When BeAl2SiO6 (Cmce) is calculated with TASK, the calculated excess of the least direct gap over the band gap in TASK is 0.13 eV.
We ran TASK on AlNa3Te3 (P2_1/c, No. 14) and found that its calculated excess of the least direct gap over the band gap in TASK is 0.12 eV.
When rhombohedral perovskite AlLaO3 is calculated with TASK, the calculated excess of the least direct gap over the band gap in TASK is 0.05 eV.
We ran TASK on DyOF (F-43m) (remark: 4f levels left out) and found that its calculated excess of the least direct gap over the band gap in TASK is 0.05 eV.
We ran TASK on YAlO3 (Pnma) and found that its calculated excess of the least direct gap over the band gap in TASK is 0.00 eV.
When AlVFe2 (Fm-3m, No. 225) is calculated with TASK, the calculated excess of the least direct gap over the band gap in TASK is 0.31 eV.
We ran TASK on monoclinic TaInO4 and found that its calculated excess of the least direct gap over the band gap in TASK is 0.19 eV.
When CoTaGe (F-43m, No. 216) is calculated with TASK, the calculated excess of the least direct gap over the band gap in TASK is 0.66 eV.
When InBe2Si2N5 (C2, No. 5) is calculated with TASK, the calculated excess of the least direct gap over the band gap in TASK is 0.19 eV.
When Be2SiO4 (I-42d, No. 122) is calculated with TASK, the calculated excess of the least direct gap over the band gap in TASK is 0.06 eV.
When 2H-AlCuO2 is calculated with TASK, the calculated excess of the least direct gap over the band gap in TASK is 0.57 eV.
We ran TASK on Dy2O2Se (P-3m1, No. 164) (remark: 4f levels left out) and found that its calculated excess of the least direct gap over the band gap in TASK is 0.45 eV.
When MgZnAlO2(BO3) (Pbam) is calculated with TASK, the calculated excess of the least direct gap over the band gap in TASK is 0.18 eV.
We ran TASK on LaY3Hf3N8 (Cmc21) and found that its calculated excess of the least direct gap over the band gap in TASK is 0.32 eV.
When AlPt2Hf2Sb (P-4m2, No. 115) is calculated with TASK, the calculated excess of the least direct gap over the band gap in TASK is 0.02 eV.
We ran TASK on Sc2Pt2O7 (Fd-3m, No. 227) and found that its calculated excess of the least direct gap over the band gap in TASK is 0.43 eV.
When LiBC (P6_3/mmc, No. 194) is calculated with TASK, the calculated excess of the least direct gap over the band gap in TASK is 0.77 eV.
When Zr2TeO6 (P2_1/c, No. 14) is calculated with TASK, the calculated excess of the least direct gap over the band gap in TASK is 0.21 eV.
We ran TASK on Sn5Ga3Ir8Ta8Li3 (R3m, No. 160) and found that its calculated excess of the least direct gap over the band gap in TASK is 0.00 eV.
When Sn2BF7 (Pnma, No. 62) is calculated with TASK, the calculated excess of the least direct gap over the band gap in TASK is 0.00 eV.
When TaThN3 (Pm-3m, No. 221) is calculated with TASK, the calculated excess of the least direct gap over the band gap in TASK is 0.00 eV.
We ran TASK on SrCaAlTaO6 (I-4) and found that its calculated excess of the least direct gap over the band gap in TASK is 0.00 eV.
We ran TASK on SiB6CP6 (R3m, No. 160) and found that its calculated excess of the least direct gap over the band gap in TASK is 1.94 eV.
When alpha-cristobalite GeO2 is calculated with TASK, the calculated excess of the least direct gap over the band gap in TASK is 0.00 eV.